crystal & space group & method & result \\
\hline
tetragonal Co3 Ir1 & I4/mmm, #139 & DFT-r2SCAN & C11 315 GPa; C12 185 GPa; C13 189 GPa; C33 320 GPa; C44 153 GPa; C66 151 GPa \\
Zr6CoSi2 & P-62m & DFT-r2SCAN & C11 205 GPa; C12 68.3 GPa; C13 109 GPa; C33 154 GPa; C44 68.4 GPa \\
Cu4Al3 & R-3 & DFT-r2SCAN & C11 270 GPa; C12 96.9 GPa; C13 59.2 GPa; C33 305 GPa; C44 44.0 GPa; C14 -26.3 GPa \\
monoclinic Hg4 S6 Si1 & Cc, #9 & DFT-r2SCAN & C44 18.6 GPa; C55 16.4 GPa; C66 17.1 GPa; C15 1.6 GPa; C25 0.9 GPa; C35 4.8 GPa \\
GaSe2 & Pm & r2SCAN+rVV10 & C44 1.8 GPa; C55 16.2 GPa; C66 5.4 GPa; C15 1.3 GPa; C25 -2.0 GPa; C35 -3.4 GPa \\
cubic P1 Rh1 Y1 & P2$_{1}$3, #198 & DFT-r2SCAN & C11 172 GPa; C12 114 GPa; C44 54.4 GPa \\
CaFe3N3 & P21/m & DFT-r2SCAN & C44 73.9 GPa; C55 63.7 GPa; C66 84.0 GPa; C15 3.5 GPa; C25 1.8 GPa; C35 13.2 GPa \\
monoclinic Ca4 Ir2 Mg3 & C2/m, #12 & DFT-r2SCAN & C11 64.1 GPa; C12 31.1 GPa; C13 15.5 GPa; C22 76.8 GPa; C23 25.7 GPa; C33 50.2 GPa \\